crystal  space group  system  functional  remark  result
HfNbN2  P3m1  -  MACE-MPA-0 (machine-learned potential)  doubtful: it relaxed to a cell whose proportions differ from the given one's by over 8%  lowest zone-centre optic mode frequency (negative when imaginary) 71.51 cm^-1
NiAs-type AlP  -  (0001) plane strained biaxially by +1%, remaining dimensions unchanged  PET-OMat-S (machine-learned potential)  -  lowest zone-centre optic mode frequency (negative when imaginary) 147.9 cm^-1
Nb2O9Pb4  P-3m1, no. 164  -  SevenNet-l3i5 (machine-learned potential)  -  lowest zone-centre optic mode frequency (negative when imaginary) -150.4 cm^-1
SiGe11  P3m1  -  PET-OMAD-S (machine-learned potential)  -  lowest zone-centre optic mode frequency (negative when imaginary) 39.55 cm^-1
LaLuSe3  P21/m  -  MACE-MPA-0+D3(BJ) (machine-learned potential)  doubtful: it relaxed to a cell whose proportions differ from the given one's by over 8%  lowest zone-centre optic mode frequency (negative when imaginary) 39.01 cm^-1
CsCl-type AgLa  -  biaxial ε∥ = +2%, (001) plane  DFT (PBE)  -  lowest zone-centre optic mode frequency (negative when imaginary) 90.87 cm^-1
ZnGeN2  P3m1  +2.4% uniaxial strain along [11-20]  DFT-LDA  -  lowest zone-centre optic mode frequency (negative when imaginary) 119.8 cm^-1
AuCu2In3  P-3m1  -  PET-OMat-S (machine-learned potential)  -  lowest zone-centre optic mode frequency (negative when imaginary) 32.73 cm^-1
GeSb2SeTe3  -  isolated sheet, biaxially strained in plane by +4%  optB88-vdW  -  lowest zone-centre optic mode frequency (negative when imaginary) 23.44 cm^-1
GaAlAsSb  P3m1  -1% biaxial strain in the (0001) plane  DFT (PBE)  -  lowest zone-centre optic mode frequency (negative when imaginary) 47.75 cm^-1
Ag2FBr  P4/mmm  -  PET-MAD-S 1.6 (machine-learned potential)  -  lowest zone-centre optic mode frequency (negative when imaginary) -61.47 cm^-1
Te8W5  P-3m1, no. 164  -  PET-OMat-S (machine-learned potential)  -  lowest zone-centre optic mode frequency (negative when imaginary) -158.8 cm^-1
Cd4La  I4/mmm, no. 139  -  PET-OMAD-S (machine-learned potential)  -  lowest zone-centre optic mode frequency (negative when imaginary) 51.99 cm^-1
Li2SrGa2  I4/mmm  -  DFT (PBEsol)  -  lowest zone-centre optic mode frequency (negative when imaginary) 74.10 cm^-1
cassiterite (O2Sn)  -  biaxial ε∥ = +3%, (001) plane  DFT (PBEsol)  -  lowest zone-centre optic mode frequency (negative when imaginary) 125.4 cm^-1
wurtzite InAs  P63mc  -1.5% biaxial strain in the (0001) plane  DFT (PBE)  -  lowest zone-centre optic mode frequency (negative when imaginary) 38.67 cm^-1
Ge5Si  Imm2, no. 44  biaxial ε∥ = -0.75%, (001) plane  PET-OMAD-S (machine-learned potential)  -  lowest zone-centre optic mode frequency (negative when imaginary) 76.46 cm^-1
LiNaSc2Te4  P4/mmm, no. 123  -  AM05  -  lowest zone-centre optic mode frequency (negative when imaginary) -39.50 cm^-1
Br3GeRb  Pm-3m, no. 221  at 2 GPa  PW91  -  lowest zone-centre optic mode frequency (negative when imaginary) 38.63 cm^-1
ScGaAl2N4  P4mm  -1% uniaxial strain along [100]  DFT (PBE)  -  lowest zone-centre optic mode frequency (negative when imaginary) 146.6 cm^-1
Ge2N8Si3Sn  Pm, no. 6  (010) plane strained biaxially by +2.4%, remaining dimensions unchanged  DFT (PBE)  -  lowest zone-centre optic mode frequency (negative when imaginary) 93.25 cm^-1; average ε∞ 5.149; zero-frequency electronic refractive index (directional average) 2.269
BrPV  P-6m2, no. 187  -  DFT-LDA  -  lowest zone-centre optic mode frequency (negative when imaginary) 42.94 cm^-1
MoS2Se2W  P-6m2, no. 187  biaxial ε∥ = -3%, (0001) plane  PET-OMAD-S+D3(BJ) (machine-learned potential)  -  lowest zone-centre optic mode frequency (negative when imaginary) 37.91 cm^-1
ClCs2F  R-3m, no. 166  biaxial ε∥ = -1.2%, (0001) plane  DFT (PBEsol)  -  lowest zone-centre optic mode frequency (negative when imaginary) 47.04 cm^-1